First-principles data

According to r2SCAN, EuHfS3 (Pnma, No. 62) has a net moment of 0.00 μB/atom. At the HSE06 level, Y2MgPtW2O12 (P21, No. 4) shows a calculated band gap of 2.84 eV. According to HSE06, B4C (Cm) has a calculated least direct gap of 4.14 eV. Experimentally, B4C (icosahedral, R-3m) has a band gap of 2.0 eV. According to r2SCAN, BaSrRhPdB2N2 (P-4m2, No. 115) has a net moment of 0.00 μB/atom. According to r2SCAN+rVV10, LaAsS (P21/m, No. 11) has an energy of the cheapest swap of two unlike atoms of 4.69 eV. At the r2SCAN+rVV10 level, CsTaAs2 (C2/c, No. 15) shows a density of 5.37 g/cm³, an energy above competing phases of 256 meV/atom and a cohesive energy of 4.19 eV/atom. At the r2SCAN level, TaN (C2/m) shows an energy of formation of -1.22 eV/atom. Experimentally, TaN (phase not stated) has a formation enthalpy of -58.2 kcal/mol (298 K). At the r2SCAN level, Co2IrPt2 (R-3m, No. 166) shows a density of 17.10 g/cm³, an energy above competing phases of 76 meV/atom, a cohesive energy of 5.62 eV/atom and a states at Fermi level of 0.91 per eV per atom. According to r2SCAN, Y5ON4 (I4/m) has a bulk modulus of 169 GPa. At the r2SCAN+D4 level, TiW7Se8S8 (P3m1, No. 156) shows a bulk modulus of 53 GPa. At the r2SCAN level, the (102) face of ZnBeSe2 (I-42d, No. 122) shows an ionization energy of 6.12 eV. According to r2SCAN+rVV10, NaTaN2 (Pna21, No. 33) has an energy of formation of -1.12 eV/atom. According to TASK, NdBeSiBN4 (P31c, No. 159) (remark: 4f levels left out) has a calculated excess of the least direct gap over the band gap in TASK of 0.30 eV. At the r2SCAN level, the (110) face of Ti2CoAl2Si (Cmcm, No. 63) shows a surface energy of 1.78 J/m2. According to G₀W₀@r2SCAN, CrW2O9 (P-1) has a calculated band gap by G0W0 of 3.68 eV. According to derived from HSE06, and from the study of self-trapping (r2SCAN, with the carrier's self-interaction removed), with any spin-orbit correction, CsMgAlH6 (Imma, No. 74) has a calculated band gap, with any spin-orbit shift, less the depth of the self-trapped hole's level of 3.28 eV.